Task: estimate the BLYP result for Bi-site Mo in rhombohedral double perovskite Ba2BiTaO6 (1 in 4) (remark: doubtful: it includes the strain energy of another functional's geometry).
Answer: energy of substitution -1.0 eV

Q: What does HISS+SOC give for the (010) surface of PbCd3S4 (space group Cm) (10.5 Å film)?
A: The calculated band gap is 2.6 eV.

Q: What does PET-OMAD-S (machine-learned potential) give for a neutral missing La atom in La2Cu2GeSn (space group P-6m2) (24-atom cell, from the pure elements)?
A: The energy of formation is 3.0 eV.

Task: estimate the BEEF-vdW result for a (001)-oriented Tl2HgBr4 surface (space group C2/m) (7.4 Å film).
Answer: ionization energy 6.0 eV

Q: What does LAK give for a neutral missing Se atom (site 3 of 3) in Cd2Hg2Se3Te (space group P1) (32-atom cell, from the pure elements) (remark: doubtful: it includes the strain energy of another functional's geometry)?
A: The energy of formation is 0.9 eV.

Q: What does HSE06 give for Ru-site Cu in SrRu2SiP (space group I4mm) (1 in 10)?
A: The N(E) within ~0.4 eV of EF is 0.249 states/eV per atom.

Task: estimate the GAM result for Ni6Au2Sn4BiSb (space group P1).
Answer: calculated band gap 0.0 eV

Task: estimate the TM result for Sr-site K (8-fold site) in beta-Sr2SiO4 (space group P2_1/c) (1 in 8).
Answer: net spin magnetic moment per cell 1 μ_B and largest local spin magnetic moment μ_spin 0.350 μ_B

Task: estimate the PBEsol result for ordered Hf0.75Zr0.25N (space group P6_3/mmc).
Answer: N(E) within ~0.4 eV of EF 0.255 states/eV per atom

Q: What does WC give for a (100)-oriented Ba4LaO5 surface (space group I4) (12.8 Å film)?
A: The calculated band gap is 0.0 eV.

Task: estimate the PBEsol result for a neutral Se vacancy in Sr3SeTe2 (space group P-3m1) (24-atom cell, from the pure elements).
Answer: energy of formation 4.6 eV

Q: What does r2SCAN give for the neutral C interstitial in ordered ScTe0.5Se0.5 (space group P-6m2) (48-atom cell, from the pure elements)?
A: The energy of formation is 1.7 eV.

Q: What does PBEsol give for Rh2Cu2Zn3 (space group R-3m)?
A: The volume is 13 Å³/atom.

Task: estimate the PET-OMat-S (machine-learned potential) result for Mn2Fe3Ge3 (space group R-3m).
Answer: formation enthalpy -0.1 eV atom⁻¹

Q: What does r2SCAN+D3(BJ) give for Li2IrBr2Cl4 (space group P-1)?
A: The formation enthalpy is -1.3 eV atom⁻¹.

Task: estimate the HSE06 result for Zn-site In in ZnSiO3 (space group R3m) (1 in 7).
Answer: calculated width of the largest electronic gap close to EF 3.575 eV and calculated HOMO-LUMO gap 0.000 eV